DFT results

The (010) surface of TaWMo2 [Imm2] (4.5 Å film) was studied in DFT-r2SCAN, where its mean distance to the nearest neighbour equals 2.609 Å, its distance between the film's outermost nuclei equals 2.316 Å and its shortest distance between two atoms equals 2.552 Å. The (100) surface plane of SnZn5Ca6 [Immm] (slab thickness = 7.7 Å) was studied in DFT-r2SCAN, where its mean distance to the nearest neighbour equals 3.114 Å, its distance between the film's outermost nuclei equals 5.437 Å and its shortest distance between two atoms equals 3.018 Å. The (100) surface plane of NbYN2 [Pnma] (slab thickness = 8.4 Å) was studied in DFT-r2SCAN, where its mean distance to the nearest neighbour equals 2.053 Å, its distance between the film's outermost nuclei equals 7.221 Å and its shortest distance between two atoms equals 1.809 Å. Within DFT-HSE06, the (010) surface plane of VHfO4 [P2/c] (slab thickness = 15.3 Å) is found to have a mean distance to the nearest neighbour of 1.872 Å, a distance between the film's outermost nuclei of 14.62 Å and a shortest distance between two atoms of 1.765 Å. Within DFT-r2SCAN, the (100) surface plane of PdRbCsSe2 [Imm2] (slab thickness = 11.5 Å) is found to have a mean distance to the nearest neighbour of 2.829 Å, a distance between the film's outermost nuclei of 10.54 Å and a shortest distance between two atoms of 2.362 Å. Within DFT-r2SCAN, the (010) surface of Pd3Ag4 [Immm] (9.9 Å film) is found to have a mean distance to the nearest neighbour of 2.802 Å, a distance between the film's outermost nuclei of 8.000 Å and a shortest distance between two atoms of 2.769 Å. Within DFT-r2SCAN, the (11-20) surface plane of Cu2MgBa [R-3m] (slab thickness = 6.8 Å) is found to have a mean distance to the nearest neighbour of 2.700 Å, a distance between the film's outermost nuclei of 4.912 Å and a shortest distance between two atoms of 2.475 Å. The (100) surface of Ta4Mo [I4/m] (14.6 Å film) was studied in DFT-r2SCAN, where its mean distance to the nearest neighbour equals 2.728 Å, its distance between the film's outermost nuclei equals 13.52 Å and its shortest distance between two atoms equals 2.687 Å. Within DFT-r2SCAN, the (110) surface plane of AlIr3V2 [P4/mmm] (slab thickness = 5.9 Å) is found to have a mean distance to the nearest neighbour of 2.527 Å, a distance between the film's outermost nuclei of 4.742 Å and a shortest distance between two atoms of 2.443 Å. Within DFT-r2SCAN, the (001) surface of Nb3MoRu [Cmcm] (9.0 Å film) is found to have a mean distance to the nearest neighbour of 2.656 Å, a distance between the film's outermost nuclei of 6.712 Å and a shortest distance between two atoms of 2.569 Å. Within DFT-r2SCAN, the (110) surface plane of La5PSb4 [I4/mmm] (slab thickness = 12.7 Å) is found to have a mean distance to the nearest neighbour of 3.126 Å, a distance between the film's outermost nuclei of 9.909 Å and a shortest distance between two atoms of 2.911 Å. The (110) surface plane of AuPd2Hf2 [Cmcm] (slab thickness = 9.3 Å) was studied in DFT-r2SCAN, where its mean distance to the nearest neighbour equals 2.669 Å, its distance between the film's outermost nuclei equals 8.321 Å and its shortest distance between two atoms equals 2.554 Å. The (11-20) surface of BaRhZn2 [R3m] (4.4 Å film) was studied in DFT-PBEsol, where its mean distance to the nearest neighbour equals 2.603 Å, its distance between the film's outermost nuclei equals 2.581 Å and its shortest distance between two atoms equals 2.432 Å. Within DFT-r2SCAN, the (100) surface plane of SnNi6Se2 [I4mm] (slab thickness = 7.3 Å) is found to have a mean distance to the nearest neighbour of 2.357 Å, a distance between the film's outermost nuclei of 6.130 Å and a shortest distance between two atoms of 2.249 Å. The (010) surface plane of Au2RhNb2 [Immm] (slab thickness = 8.0 Å) was studied in DFT-r2SCAN, where its mean distance to the nearest neighbour equals 2.738 Å, its distance between the film's outermost nuclei equals 6.182 Å and its shortest distance between two atoms equals 2.651 Å. The (010) surface of Pb3CdSeTe3 [Amm2] (8.8 Å film) was studied in DFT-HSE06, where its mean distance to the nearest neighbour equals 2.871 Å, its distance between the film's outermost nuclei equals 9.313 Å and its shortest distance between two atoms equals 2.748 Å.